First-principles data

GGA-PBEsol predicts that the (010) surface of In2Al3PAs4 in Imm2 (8.2 Å film) has an ionization energy of 5.14 eV.